AM05 predicts that Tl2ZnI3Cl (space group P2_1) (remark: doubtful: the cell and its end members may not have kept one structure) has an alloy formation enthalpy from the P21 parent compounds Tl2ZnI4 and Tl2ZnCl4 of 7.433 meV/atom.